1. A-type La2O3, (Al_La + Sr_La) complex, charge -1, atom: Sr with 7 O at 2.40 to 2.83 Å, part of the defect: r2SCAN meta-GGA ground-state Bader charge of Sr 1.57 e
2. scandium aluminum nitride (ScAl7N8) (space group Cm), Ba_Al center, ordered alloy, Wyckoff position 2a, coordinated by 4 N at an average distance of 1.91 Å: r2SCAN with HSE06 band edges + a polaron self-interaction correction (remark: the host's gap may be too narrow; this method missed its lab check) (0/−) level relative to the valence band maximum 1.66 eV, (0/−) level's depth below the conduction band minimum 3.69 eV